Simulation summary

According to MACE-MPA-0 (machine-learned potential), N_O (next to 1 Cu) in tetragonal Sr2CuO4 in I4/mmm, no. 139 (substitution level 1/20) has an energy of substitution of 4.24 eV.
According to r2SCAN+D3(BJ), Cl_S (next to 3 W) in trigonal TaWS2Se2 in P3m1, no. 156 (substitution level 1/8) has an energy of substitution of 0.83 eV.
At the DFT (PBE) level, Tl_Sn in trigonal SnGe5Si2 in P3m1, no. 156 (substitution level 1/4) shows an energy of substitution of 0.73 eV.
At the DFT (LDA) level, P substituting for C in a sheet of C (1 in 54) (remark: doubtful: it includes the strain energy of another functional's geometry) shows an energy of substitution of 2.82 eV.
At the DFT (LDA) level, Sb substituting for Se in Hf3S4Se2 in P-3m1 (1 in 8) (remark: doubtful: it includes the strain energy of another functional's geometry) shows an energy of substitution of 2.40 eV.
According to DFT (PBEsol), Nd_La in anti-ThCr2Si2-type La2BiO2 (substitution level 1/10) (remark: doubtful: the run may have ended in a false, metastable or unconverged electronic or spin state) has an energy of substitution of 0.75 eV.
According to DFT (PBEsol), Cu substituting for Mn in L12 Ni3Mn in Pm-3m (1 in 8) has an energy of substitution of 0.59 eV.
According to DFT (PBE), Mn_Ti (site 1 of 2) in monoclinic Ti3NbSi8 in Cm, no. 8 (substitution level 1/6) has an energy of substitution of 1.87 eV.